Q: What does a dielectric-dependent hybrid+SOC give for LaInO3/SrSnO3 on LaInO3(001) (remark: this method failed a lab check: barrier for electrons)?
A: The electron barrier from the first layer into the second is -1.49 eV.

Task: estimate the r²SCAN+rVV10 result for Au(001) on Ti-ended Ti2SC(0001) (211 MAX structure).
Answer: work of separation 4.30 J/m², work of adhesion (at most twice the metal's surface energy) 2.79 J/m², contact angle 0 degrees and spacing 2.17 Å

Q: What does r²SCAN+rVV10 with HSE06 band edges give for the tetragonal PbTiO₃(210)/zinc-blende AlSb(110) heterointerface?
A: The valence offset (film less substrate) is -2.21 eV and the conduction offset (film less substrate) is -0.904 eV.

Task: estimate the r²SCAN+rVV10 result for the orthorhombic Co₂Si(001)/monoclinic HgCdO₂(111̄) interface.
Answer: shortest distance across 1.65 Å and interface dipole 0.191 eV

Q: What does r²SCAN+rVV10 with HSE06 band edges give for rhombohedral Pt₃Te₄(0001) on top of rhombohedral CaPdF₆(011̄2) (remark: this method failed a lab check: a barrier's change between two metals on one substrate)?
A: The electron barrier is 0.667 eV and the hole barrier is 3.77 eV.

Q: What does r²SCAN+rVV10 with HSE06 band edges give for cubic TaC(100) on top of triclinic HfZrO₄(001) [baddeleyite (001)] (remark: this method failed a lab check: a barrier's change between two metals on one substrate)?
A: The electron barrier is 1.61 eV and the hole barrier is 3.76 eV.

Q: What does r²SCAN+rVV10 give for the α-BiTaO₄(010)/tetragonal AgInSe₂(101) interface?
A: The work of separation is 0.413 J/m², the shortest distance across is 2.24 Å and the interface dipole is -1.28 eV.

Q: What does r²SCAN+rVV10 give for the δ-Ni₂Si(001)/orthorhombic SrCaSn(100) interface?
A: The shortest distance across is 2.64 Å and the interface dipole is 2.70 eV.